{"compound": "ZnP", "space_group": "Pbca, #61", "method": "DFT-r2SCAN", "gap slope with pressure [meV/GPa]": -41.0, "calculated gap slope with log volume [eV]": 3.51, "calculated least direct gap slope with log volume [eV]": -1.01, "hydrostatic bulk modulus [GPa]": 85.6}
{"compound": "Bi(BF4)3", "space_group": "P6_3/m, #176", "method": "DFT-r2SCAN", "gap slope with pressure [meV/GPa]": 152, "calculated gap slope with log volume [eV]": -3.64, "calculated least direct gap slope with log volume [eV]": -4.09, "hydrostatic bulk modulus [GPa]": 24.0}
{"compound": "MgTi2(PO4)3", "space_group": "R-3c, #167", "method": "r2SCAN+U", "gap slope with pressure [meV/GPa]": -0.7, "calculated gap slope with log volume [eV]": 0.09, "calculated least direct gap slope with log volume [eV]": 0.09, "log moment slope with log volume": 0.45, "hydrostatic bulk modulus [GPa]": 134}
{"compound": "LaGaOSe2", "space_group": "Pca21", "method": "DFT-r2SCAN", "gap slope with pressure [meV/GPa]": -83.9, "calculated gap slope with log volume [eV]": 4.66, "calculated least direct gap slope with log volume [eV]": 4.66, "hydrostatic bulk modulus [GPa]": 55.5}
{"compound": "Sr3O2(PO4)", "space_group": "Cmc21", "method": "DFT-r2SCAN", "gap slope with pressure [meV/GPa]": -8.0, "calculated gap slope with log volume [eV]": 0.47, "calculated least direct gap slope with log volume [eV]": 0.47, "log moment slope with log volume": 0.17, "hydrostatic bulk modulus [GPa]": 59.0}
{"compound": "MgCd4Se5", "space_group": "R3m, #160", "method": "r2SCAN+rVV10", "gap slope with pressure [meV/GPa]": 42.3, "calculated gap slope with log volume [eV]": -2.25, "calculated least direct gap slope with log volume [eV]": -2.25, "hydrostatic bulk modulus [GPa]": 53.2}
{"compound": "sodium magnesium hydride (NaMgH3)", "space_group": "Pnma, #62", "method": "DFT-r2SCAN", "gap slope with pressure [meV/GPa]": 117, "calculated gap slope with log volume [eV]": -4.75, "calculated least direct gap slope with log volume [eV]": -4.75, "hydrostatic bulk modulus [GPa]": 40.6}
{"compound": "NaTbP2S6", "space_group": "P-1", "method": "DFT-r2SCAN", "remark": "4f levels left out", "gap slope with pressure [meV/GPa]": 3.3, "calculated gap slope with log volume [eV]": -0.09, "calculated least direct gap slope with log volume [eV]": -0.23, "hydrostatic bulk modulus [GPa]": 28.2}
{"compound": "Ge2As2Te5", "space_group": "P-3m1, #164", "method": "r2SCAN+rVV10", "gap slope with pressure [meV/GPa]": -92.6, "calculated gap slope with log volume [eV]": 3.39, "hydrostatic bulk modulus [GPa]": 36.6}
{"compound": "olivine-type Mn2SnSe4", "method": "r2SCAN+rVV10", "gap slope with pressure [meV/GPa]": -59.4, "calculated gap slope with log volume [eV]": 3.03, "calculated least direct gap slope with log volume [eV]": 3.05, "log moment slope with log volume": 0.17, "hydrostatic bulk modulus [GPa]": 51.0}
{"compound": "CsCuS4", "space_group": "P212121", "method": "r2SCAN+rVV10", "gap slope with pressure [meV/GPa]": -12.7, "calculated gap slope with log volume [eV]": 0.24, "calculated least direct gap slope with log volume [eV]": 0.37, "hydrostatic bulk modulus [GPa]": 18.9}
{"compound": "Mg3CrN3", "space_group": "Cmcm, #63", "method": "DFT-r2SCAN", "gap slope with pressure [meV/GPa]": -6.4, "calculated gap slope with log volume [eV]": 0.79, "calculated least direct gap slope with log volume [eV]": 0.67, "log moment slope with log volume": 0.49, "hydrostatic bulk modulus [GPa]": 122}
{"compound": "α-lithium zirconium phosphate", "method": "DFT-r2SCAN", "gap slope with pressure [meV/GPa]": 14.0, "calculated gap slope with log volume [eV]": -1.05, "calculated least direct gap slope with log volume [eV]": -1.05, "hydrostatic bulk modulus [GPa]": 75.3}
{"compound": "SrNbO2N", "space_group": "Ima2", "method": "DFT-r2SCAN", "gap slope with pressure [meV/GPa]": -47.8, "calculated gap slope with log volume [eV]": 6.29, "calculated least direct gap slope with log volume [eV]": 5.73, "hydrostatic bulk modulus [GPa]": 132}
{"compound": "CaV2O5", "space_group": "Pmmn, #59", "method": "r2SCAN+U", "gap slope with pressure [meV/GPa]": -12.7, "calculated gap slope with log volume [eV]": 0.89, "calculated least direct gap slope with log volume [eV]": 0.72, "log moment slope with log volume": 0.23, "hydrostatic bulk modulus [GPa]": 70.5}
{"compound": "Eu2MgH6", "space_group": "P-3m1, #164", "method": "DFT-r2SCAN", "gap slope with pressure [meV/GPa]": -16.7, "calculated gap slope with log volume [eV]": 0.87, "calculated least direct gap slope with log volume [eV]": 2.61, "log moment slope with log volume": 0.00, "hydrostatic bulk modulus [GPa]": 52.0}